First-principles data

We ran GGA-PBEsol on AgAuSe (space group Cmcm) and found that its mean atomic volume is 21.7 Å³ per atom.
When Ge2Si9C (space group P3m1) is calculated with GFN1-xTB (tight binding), the mean atomic volume is 20.8 Å³ per atom.
When Cd2ZnSSe2 (space group Cm) ((100) biaxial strain, ε = -1%) is calculated with r²SCAN, the cell parameter a is 15.48 Å, the unit-cell parameter b is 4.106 Å, the c-axis lattice parameter is 9.913 Å, the density ρ is 5.242 g/cm3, the mean nearest-neighbour (NN) spacing is 2.496 Å and the shortest bond length from S to its first coordination sphere is 2.379 Å.
When chalcopyrite ZnGeP2 (space group I-42d) (+1% uniaxial strain along [001]) is calculated with r²SCAN+D3(BJ), the m_e* is 0.36 mₑ.
We ran r²SCAN on high quartz (silicon(IV) oxide) and found that its relative energy E_rel (reference: P3221 structure) is 13.16 meV/atom.
When Ti3Co3Ge2Si (space group P-62m) (+1% biaxial strain in the (0001) plane, other dimensions held) is calculated with GGA-PBEsol, the total magnetic moment per atom is 0.07 Bohr magnetons per atom.
When a 2D sheet of HfZrSn4S12 (+4% uniaxial strain along the shortest lattice vector) is calculated with GGA-PBE, the m_e* is 0.69 mₑ.
When a 2D sheet of Sn2S3Se (+2% in-plane biaxial strain) is calculated with HSE06@PBE (remark: doubtful), the CBM depth below vacuum is 4.99 eV.